breaking of the Si-N bond by OH⁻(aq) in SiN_x modeled as the cluster Si(OH)3-NH2, 2 extra explicit H2O, [etchant] = 1 M, associative pathway
functional: DLPNO-CCSD(T)/CBS//B3LYP-D4 plus ωB97M-V/SMD solvation
remark: this method missed its lab check; the change with temperature is unreliable; ωB97M-V's Si-N barriers are far below those from measured etch rates
decadic logarithm of the Eyring–Polanyi rate per bond in s⁻¹ at 80 °C with etchant at 1 mol dm⁻³: 5.2

the aqueous cleavage of the Ge-Ge bond of Ge(GeH3)3-GeH3 (a cluster model of germanium) by HF2⁻ with NH4⁺, 3 further explicit waters, etchant at 1 mol/L, its parts already together, direct path with no adduct
functional: PBE0-D3(BJ)/SMD//B3LYP-D4
remark: this method missed its lab check; the change with temperature is unreliable; ωB97M-V's barriers for Ge and SiGe are far above those from measured etch rates
log10 k (Eyring, per bond, k in s⁻¹, 80 °C, 1 M preassociated etchant): -14.3

aqueous hydrolysis of the silicon–nitrogen bond by H2O in silicon nitride modeled as the SiF3-N(SiH3)2 cluster, associative pathway in pure water, 4 extra explicit H2O
functional: PBE0-D3(BJ)/SMD//B3LYP-D4
remark: this method missed its lab check; the change with temperature is unreliable; ωB97M-V's Si-N barriers are far below those from measured etch rates
log₁₀(k_TST/s⁻¹) per bond (pure H₂O, 80 °C): 6.4
log₁₀(k_TST/s⁻¹) per bond (pure H₂O, 160 °C): 5.9

aqueous cleavage of the Si-O bond of Si(OSiH3)2(O⁻)-OSiH3 (a cluster model of SiO2 in an alkali) by H3PO4, 3 extra explicit H2O, [etchant] = 1 M, associative pathway
functional: ωB97M-V/C-PCM//B3LYP-D4
remark: this method missed its lab check; the change with temperature is unreliable
decadic logarithm of the Eyring–Polanyi rate per bond in s⁻¹ at 80 °C with etchant at 1 mol dm⁻³: 5.3
decadic logarithm of the Eyring–Polanyi rate per bond in s⁻¹ at 160 °C with etchant at 1 mol dm⁻³: 6.5

the aqueous cleavage of the Ta-O bond of TaO(OH)2-OTaO(OH)2 (a cluster model of Ta2O5) by HF2⁻ with NH4⁺, 3 further explicit waters, etchant at 1 mol/L, its parts already together, a path on which the metal first binds the new group
functional: r²SCAN-D4/SMD//B3LYP-D4
remark: this method missed its lab check; rough, as its top isn't a saddle; the metal has fewer neighbors than in many solids, so may react far more easily than its film; the metal may hold too few waters; ωB97M-V's barriers on metals are below measured ones; forms with a further bridge, which can be much lower, were left out
log10 k (Eyring, per bond, k in s⁻¹, 25 °C, 1 M preassociated etchant): 1.5

the aqueous oxidation of the Ge-Si bond of Ge(OH)3-SiH3 (a cluster model of SiGe) by ClO⁻, 3 further explicit waters, etchant at 1 mol/L, multistep oxidation
functional: r²SCAN-D4/SMD//B3LYP-D4
remark: this method missed its lab check; the change with temperature is unreliable; only the oxidant's O transfer was searched, and its Cl transfer may be much faster; ωB97M-V's barriers for Ge and SiGe are far above those from measured etch rates
decadic logarithm of the Eyring–Polanyi rate per bond in s⁻¹ at 80 °C with etchant at 1 mol dm⁻³: 6.9

reaction of Ge(OH)3-OH with OH⁻ in water that cleaves its Ge-O bond, 3 extra explicit H2O, [etchant] = 1 M, associative pathway
functional: PBE0-D3(BJ)/SMD//B3LYP-D4
remark: this method missed its lab check; the change with temperature is unreliable
decadic logarithm of the Eyring–Polanyi rate per bond in s⁻¹ at 80 °C with etchant at 1 mol dm⁻³: 6.9

the aqueous cleavage of the Si-Ge bond of SiH(GeH3)2-GeH3 (a cluster model of SiGe) by HF2⁻ with NH4⁺, 3 further explicit waters, etchant at 1 mol/L, its parts already together, associative path
functional: LC-ωPBE-D3(BJ)/SMD//B3LYP-D4
remark: this method missed its lab check; the change with temperature is unreliable; ωB97M-V's barriers for Ge and SiGe are far above those from measured etch rates
log10 k (Eyring, per bond, k in s⁻¹, 80 °C, 1 M preassociated etchant): -5.9

aqueous acid attack by H3O⁺ on cluster-modeled TiO2 (Ti(OH)3-OTi(OH)3) with hydrolytic Ti-O bond rupture, hydrolysis reaction, 2 additional explicit waters, etchant concentration 1 mol/L
functional: PBE0-D3(BJ)/SMD//B3LYP-D4
remark: this method missed its lab check; the change with temperature is unreliable; the metal has fewer neighbors than in many solids, so may react far more easily than its film; the metal may hold too few waters; ωB97M-V's barriers on metals are below measured ones; forms with a further bridge, which can be much lower, were left out
decadic logarithm of the Eyring–Polanyi rate per bond in s⁻¹ at 80 °C with etchant at 1 mol dm⁻³: 7.2
decadic logarithm of the Eyring–Polanyi rate per bond in s⁻¹ at 160 °C with etchant at 1 mol dm⁻³: 7.4

rupture of the Si–N linkage of Si(NHSiH3)2F–NHSiH3 (a molecular model of silicon nitride) by H3PO4 and H3O⁺ acting together in water, reactants plus 3 explicit H2O, preformed etchant complex conc. 1 M, associative mechanism
functional: LC-ωPBE-D3(BJ)/SMD//B3LYP-D4
remark: this method missed its lab check; the change with temperature is unreliable; ωB97M-V's Si-N barriers are far below those from measured etch rates
log10 k (Eyring, per bond, k in s⁻¹, 80 °C, 1 M preassociated etchant): 7.2
log10 k (Eyring, per bond, k in s⁻¹, 160 °C, 1 M preassociated etchant): 6.4

Si–C scission (cluster: Si(OH)3-CH3, model for: low-k OSG, etchant: aq. OH⁻), 1 M etchant, no further explicit water, associative path
functional: DLPNO-CCSD(T)/CBS//B3LYP-D4 plus ωB97M-V/SMD solvation
remark: this method missed its lab check; the change with temperature is unreliable; B3LYP-D4 and ωB97M-V disagree, so the saddle may be misplaced; with so few waters the barrier may be far off
decadic logarithm of the Eyring–Polanyi rate per bond in s⁻¹ at 80 °C with etchant at 1 mol dm⁻³: -4.2

oxidation of the Ge–Ge bond in the Ge model cluster Ge(GeH3)(OH)2-GeH3 by aqueous H2SO5, 3 extra explicit H2O, preassociated etchant at 1 mol/L, multistep oxidation
functional: r²SCAN-D4/SMD//B3LYP-D4
remark: this method missed its lab check; the change with temperature is unreliable; ωB97M-V's barriers for Ge and SiGe are far above those from measured etch rates
log10 k (Eyring, per bond, k in s⁻¹, 80 °C, 1 M preassociated etchant): 3.1
log10 k (Eyring, per bond, k in s⁻¹, 130 °C, 1 M preassociated etchant): 3.3

Sc-N bond breaking by HF2⁻(aq) in ScN modeled as a Sc(OH)2(H2O)-NHSc(OH)2(H2O) cluster, pathway with the entering group first bound to the metal, at 1 M etchant with 3 more explicit waters
functional: ωB97M-V/C-PCM//B3LYP-D4
remark: this method missed its lab check; the change with temperature is unreliable; the metal has fewer neighbors than in many solids, so may react far more easily than its film; the metal may hold too few waters; ωB97M-V's barriers on metals are below measured ones; forms with a further bridge, which can be much lower, were left out
decadic logarithm of the Eyring–Polanyi rate per bond in s⁻¹ at 80 °C with etchant at 1 mol dm⁻³: 4.9

aqueous cleavage of the In-O bond of In(OH)2(H2O)-OZn(OH)(H2O)2 (a cluster model of an oxide of In, Ga, Zn or Sn, such as IGZO or ITO) by acid hydrolysis with H3O⁺, hydrolysis reaction, 3 additional explicit waters, etchant concentration 1 mol/L
functional: LC-ωPBE-D3(BJ)/SMD//B3LYP-D4
remark: this method missed its lab check; the change with temperature is unreliable; the metal has fewer neighbors than in many solids, so may react far more easily than its film; the metal may hold too few waters; ωB97M-V's barriers on metals are below measured ones; forms with a further bridge, which can be much lower, were left out
decadic logarithm of the Eyring–Polanyi rate per bond in s⁻¹ at 80 °C with etchant at 1 mol dm⁻³: 7.6
decadic logarithm of the Eyring–Polanyi rate per bond in s⁻¹ at 160 °C with etchant at 1 mol dm⁻³: 8.4

Al(OH)2(H2O)-PH2 + Br2 reaction in water (Al–P bond oxidation, cluster model of AlP), 3 more waters included explicitly, 1 mol dm⁻³ etchant, oxidation proceeds stepwise
functional: PBE0-D3(BJ)/SMD//B3LYP-D4
remark: this method missed its lab check; the change with temperature is unreliable; rough, as its top isn't a saddle; the metal has fewer neighbors than in many solids, so may react far more easily than its film; the metal may hold too few waters; ωB97M-V's barriers on metals are below measured ones
decadic logarithm of the Eyring–Polanyi rate per bond in s⁻¹ at 80 °C with etchant at 1 mol dm⁻³: 11.6

aqueous-phase reaction of HF2⁻/NH4⁺ with the low-k OSG model cluster Si(CH3)2(OH)–OSi(OH)3 that breaks the Si–O bond, reactants plus 3 explicit H2O, preformed etchant complex conc. 1 M, associative mechanism
functional: ωB97M-V/C-PCM//B3LYP-D4
remark: this method missed its lab check; the change with temperature is unreliable
log10 k (Eyring, per bond, k in s⁻¹, 80 °C, 1 M preassociated etchant): 0.4